| Compound | System | Theory | Remark | net Bader charge of the adsorbate [e] |
|---|---|---|---|---|
| ethanethiol adsorbed on clean Al(111) | molecular adsorption, coverage 0.91 nm⁻² | r2SCAN+rVV10 | some Bader basins are ill defined | -0.09 |